bilayer of α-In2Se3-type Ga2S3 (fourfold side down) on α-In2Se3-type Ga2S3 (fourfold side up) sliding from AcBbA BaAcB to AcBbA CbBaC stacking, stacking notation starts at the bottom, capitals mark anions | r²SCAN+rVV10 (remark: not checked against measurements; the shear stress is rough) | peak interlayer shear stress (out of AcBbA BaAcB stacking): 315 MPa
SnS$_{2}$-on-GaSe bilayer (parallel, AbbA BcA → AbbA CaB sliding), stacking written from the bottom layer up, anion sites capitalized, lattice mismatch fully accommodated by strain | DFT-LDA (remark: not checked against measurements) | peak interlayer shear stress (out of AbbA BcA stacking): 414 MPa
bilayer of WSSe (Se-W-S from the bottom) on WSe2 sliding from AbA BaB to AbA CbC stacking, stacking written from the bottom layer up, anion sites capitalized, lattice mismatch fully accommodated by strain | DFT-LDA (remark: not checked against measurements) | peak interfacial shear stress for layers sliding out of the AbA BaB configuration: 877 MPa
parallel-stacked bilayer BN sliding from the Ab Bc to the Ab Ca configuration, under -1% biaxial strain, stacking listed bottom to top, anions in uppercase | r²SCAN+rVV10 (remark: not checked against measurements) | theoretical shear strength for interlayer slip: 285 MPa | C11 component of the monolayer's 2D stiffness tensor: 324.7 N/m | C12 component of the monolayer's 2D stiffness tensor: 77.5 N/m
a parallel bilayer of WSe2 sliding from AbA BcB to AbA CaC stacking, at -1% biaxial strain, sites lettered from the bottom, anions in capitals | r²SCAN+rVV10 (remark: not checked against measurements) | theoretical shear strength for interlayer slip: 395 MPa | C11 component of the monolayer's 2D stiffness tensor: 142.2 N/m | C12 component of the monolayer's 2D stiffness tensor: 27.2 N/m
parallel-aligned MoSe$_{2}$ bilayer undergoing in-plane interlayer translation from AbA BcB to AbA CaC registry, under +1% biaxial strain, stacking listed bottom to top, anions in uppercase | r²SCAN+rVV10 (remark: not checked against measurements) | theoretical shear strength for interlayer slip: 430 MPa | C11 component of the monolayer's 2D stiffness tensor: 112.7 N/m | C12 component of the monolayer's 2D stiffness tensor: 26.6 N/m
parallel bilayer of WSi2N4 on MoSi2N4 sliding from AbBcBbA BcCaCcB to AbBcBbA CaAbAaC stacking, stacking written from the bottom layer up, anion sites capitalized, lattice mismatch fully accommodated by strain | DFT-LDA (remark: not checked against measurements) | peak interlayer shear stress (out of AbBcBbA CaAbAaC stacking): 416 MPa
1L PtS$_{2}$ sliding on 1L HfS$_{2}$ in parallel orientation from AbC-AbC to AbC-BcA stacking, stacking written from the bottom layer up, anion sites capitalized, lattice mismatch fully accommodated by strain | DFT-LDA (remark: not checked against measurements) | peak interlayer shear stress (out of AbC AbC stacking): 898 MPa
bilayer of H-MoSTe (S-Mo-Te from the bottom) on WSe2 sliding from AbA BcB to AbA CaC stacking, stacking written from the bottom layer up, anion sites capitalized, lattice mismatch fully accommodated by strain | DFT-LDA (remark: not checked against measurements) | peak interlayer shear stress (out of AbA BcB stacking): 794 MPa
bilayer of MoSSe (Se-Mo-S from the bottom) on MoSSe (S-Mo-Se from the bottom) sliding from AbA BaB to AbA CbC stacking, stacking notation starts at the bottom, capitals mark anions | r²SCAN+rVV10 (remark: not checked against measurements) | peak interfacial shear stress for layers sliding out of the AbA BaB configuration: 595 MPa
antiparallel bilayer of ZrSe2 on GaSe sliding from AbbA BaC to AbbA CbA stacking, stacking written from the bottom layer up, anion sites capitalized, lattice mismatch fully accommodated by strain | r²SCAN+rVV10 (remark: not checked against measurements; the shear stress is rough) | peak interlayer shear stress (out of AbbA CbA stacking): 380 MPa
bilayer of WSSe (S-W-Se from the bottom) on MoSe2 sliding from AbA BcB to AbA CaC stacking, stacking written from the bottom layer up, anion sites capitalized, lattice mismatch fully accommodated by strain | DFT-LDA (remark: not checked against measurements) | peak interlayer shear stress (out of AbA BcB stacking): 700 MPa